ordered W<sub>0.5</sub>Mo<sub>0.5</sub>Se<sub>1.5</sub>Te<sub>0.5</sub> (P3m1), -2.4% biaxial strain in the (0001) plane by HSE06@PBE → computed smallest valence-to-conduction band gap at the same k-point 1.752 eV
F<sub>4</sub>MnNa<sub>2</sub> (I4/mmm) by PBE (remark: doubtful: it includes the strain energy of another functional's geometry) → formation energy -2.45 eV/atom